Formula & Symmetry & Functional & Effective hole mass 24° away from the [011] direction [m₀] & Effective hole mass 9° away from the [1−11] direction [m₀] & Effective hole mass 24° away from the [111] direction [m₀] \\
\hline
GaPSe$_{2}$S$_{2}$ & P1, no. 1 & r2SCAN+rVV10 & 0.55 & 0.80 & 2.0 \\